Ca3NTe (space group Pm-3m, No. 221), neutral N self-interstitial, 40-atom supercell, elemental reference states
functional: GGA-PBEsol
defect formation energy: -0.81 eV

B8N3P4As (space group Pmm2, No. 25), neutral B monovacancy (site 2 of 6), 64-atom supercell, elemental reference states
functional: HSE
remark: doubtful: it includes the strain energy of another functional's geometry
defect formation energy: 2.86 eV

Ga8P5As3 (space group P1), neutral P-on-As antisite (site 2 of 3), 32-atom cell, from the pure elements
functional: PET-OMat-S (machine-learned potential)
defect formation energy: -0.20 eV

MgPb3SnS5 (space group Cm, No. 8), neutral Pb self-interstitial, 30-atom supercell, elemental reference states
functional: r²SCAN+rVV10
defect formation energy: 2.49 eV

Ba2GaSnP (space group P-1, No. 2), neutral Ga monovacancy, 30-atom supercell, elemental reference states
functional: r²SCAN
defect formation energy: 1.43 eV

HfSn3S4Se4 (space group P3m1), neutral Sn vacancy (site 2 of 3), 36-atom cell, from the pure elements
functional: HSE06+D3(BJ)
remark: doubtful: it includes the strain energy of another functional's geometry
defect formation energy: 3.22 eV

Ba2Pd3AuSn4 (space group P-4m2, No. 115), neutral Sn monovacancy (site 1 of 3), 30-atom supercell, elemental reference states
functional: r²SCAN
defect formation energy: 1.77 eV

B6P5Sb (space group Cm, No. 8), neutral interstitial Cu atom, 48-atom supercell, elemental reference states
functional: MS0
remark: doubtful: it includes the strain energy of another functional's geometry
defect formation energy: 4.59 eV

In7P2Sb5 (space group P1, No. 1), neutral P monovacancy (site 1 of 2), 28-atom supercell, elemental reference states
functional: GGA-PBEsol
defect formation energy: 2.00 eV

SrPdTe (space group P6_3/mmc, No. 194), neutral Pd on the Te site, 24-atom supercell, elemental reference states
functional: OFR2
remark: doubtful: it includes the strain energy of another functional's geometry
defect formation energy: 2.71 eV

In2Ga3AlSb6 (space group Pm, No. 6), neutral Ga monovacancy (site 2 of 3), 24-atom supercell, elemental reference states
functional: r²SCAN
remark: doubtful
defect formation energy: 2.46 eV

TiRh4Al5 (space group P4/mmm, No. 123), neutral Al monovacancy (site 3 of 3), 40-atom supercell, elemental reference states
functional: r²SCAN
defect formation energy: 2.87 eV

Ga5AlP2Sb4 (space group P1), neutral P-on-Sb antisite (next to 4 Ga), 24-atom cell, from the pure elements
functional: SOGGA11
defect formation energy: -0.55 eV

Zr4InN (space group P2/m, No. 10), neutral Zr self-interstitial, 24-atom supercell, elemental reference states
functional: vdW-DF2
remark: doubtful: it includes the strain energy of another functional's geometry
defect formation energy: 6.25 eV

ScRhCuSi2 (space group I-4m2), neutral Si-on-Cu antisite, 25-atom cell, from the pure elements
functional: GGA-PBEsol
defect formation energy: 0.09 eV

Ga3Al3N4P2 (space group P3m1), neutral Ga-on-P antisite (site 1 of 2), 36-atom cell, from the pure elements
functional: GGA-PBEsol
defect formation energy: 1.48 eV